DFT results

PBEsol+SOC run on trigonal Fe₂Ga₂S₅ (iron gallium sulfide) (P3̄m1) (remark: not the ground state) finished: net magnetic moment = 0.8 μB per atom
GGA-PBEsol run on tetragonal ScHfIn intermetallic (P4/nmm) finished: density of states within about 0.2 eV of the Fermi level = 0.833 states/eV per atom
TPSS run on AgCdPS4 (I-4), on the lattice of NaCdPS4 finished: calculated band gap = 1.8 eV
PET-OMat-S (machine-learned potential) run on triclinic Ni₄Ge (nickel germanide) (P1̄) (remark: without LO-TO splitting) finished: highest zone-center phonon frequency = 289 cm⁻¹
v2-sregTM run on tetragonal Co₃Pt₂Pd₂Ni intermetallic (P4̄m2) finished: net magnetic moment = 1.0 μB per atom
r2SCAN+D3(BJ) run on tetragonal Ca₂Cu₆P₅ (calcium copper phosphide) (I4/mmm), -2.4% biaxial strain in the (001) plane finished: density of states within about 0.4 eV of the Fermi level = 0.190 states/eV per atom
MACE-MPA-0 (machine-learned potential) run on monoclinic CrMo₂Nb₃C₂N₄ (Cm) finished: volume = 10 Å³ per atom
HSE run on RbPbRhF6 (F-43m), on the lattice of RbBaRhF6 finished: calculated band gap = 3.8 eV
PET-MAD-S 1.6 (machine-learned potential) run on orthorhombic Al₂In₂SbAs₃ (Cmmm) (remark: without LO-TO splitting) finished: highest zone-center phonon frequency = 258 cm⁻¹
r²SCAN run on monoclinic NbCo₄Mo intermetallic (C2/m) finished: longitudinal speed of sound in a polycrystal = 5.669 km/s, transverse speed of sound in a polycrystal = 2.828 km/s, elastic Debye temperature = 404.3 K
DFT-LDA run on tetragonal UNi₅Al₂ intermetallic (I4/mmm) finished: net magnetic moment = 0.1 μB per atom
HSE run on cubic NaLi₃Nb₄O₁₂ (sodium lithium niobium oxide) (Im3̄m) finished: calculated smallest direct gap = 3.058 eV